Simulation summary

Calculations on ZnAl$_2$Te$_4$ (I-4, No. 82) with HSE06 yield a calculated minimum vertical gap between the valence and conduction bands of 2.57 eV.
Calculations on Be$_6$SiC$_4$ (P-4m2, No. 115) with r2SCAN yield a crystal density of 2.67 g cm⁻³, a ΔE vs. competing phases of 100 meV per atom and an atomisation energy per atom of 5.46 eV/atom.
With r2SCAN+U, we obtain for Na2V6O15 (P21/m) a V/N of 11.7 Å3/atom.
Calculations on CuAgBi (P-1, No. 2) with r2SCAN+rVV10 yield a formation energy per atom of 0.05 eV/atom.
With r2SCAN+U, we obtain for Ba$_3$Mg$_2$O$_5$ (Cmc2$_1$, No. 36) (no spin) a calculated E$_g$ of 3.11 eV.
With r2SCAN+rVV10, we obtain for a (10-1) slab of NO$_2$ (P2$_1$/m, No. 11) a surface formation energy of 0.21 J m⁻².
Calculations on NiTaN$_2$ (C2/m, No. 12) (double counting: fixed, bands: r2scan, kelvin: 600) with r2SCAN+DMFT at 600 K with a fixed double counting, paramagnetic yield a DMFT gap in the paramagnetic phase of 0.0 eV, a largest dynamically screened local magnetic moment along a single axis in the paramagnetic phase (DMFT) of 0.58 μ_B and a maximum instantaneous local moment along a single axis (DMFT) of 1.13 μ_B.
With r2SCAN, we obtain for GdIn3O6 (R3) a crystal density of 7.43 g cm⁻³, a ΔE vs. competing phases of 48 meV per atom and an atomisation energy per atom of 5.10 eV/atom.
With r2SCAN+U, we obtain for Cr$_4$BO$_8$ (Pnma, No. 62) a crystal density of 4.78 g cm⁻³, a ΔE vs. competing phases of 10 meV per atom and a N(E$_F$) of 0.29 per eV per atom.
With HSE06, we obtain for Ge3MoO9 (P1) a calculated minimum vertical gap between the valence and conduction bands of 4.47 eV.
Calculations on Ni3(AsO4)2 (R-3m) with r2SCAN+U yield a crystal density of 5.54 g cm⁻³ and a ΔE vs. competing phases of 29 meV per atom. When Ni3(AsO4)2 (xanthiosite, P21/c) is measured, the density is 5.388 g/cm³ (X-ray density).
Calculations on Cs2AgBi (Cmcm) with HSE06 yield a calculated minimum vertical gap between the valence and conduction bands of 1.32 eV and a calculated E$_g$ (with SOC) of 1.03 eV.